DFT results

HSE06 on r2SCAN geometries predicts that a Ga atom (bonded to 5 O; 3.67 Å from the defect) at an O vacancy (charge 0; the missing O was bonded to 2 Ga and 1 Zn; nearest metals Ga at 1.6 Å, Zn at 1.6 Å, Ga at 1.7 Å, Zn at 3.1 Å and In at 3.3 Å) in non-crystalline InGaZnO4 (remark: such values missed their lab check; a learned potential made the glass) has a C_Q(⁷¹Ga) of 23.6 MHz.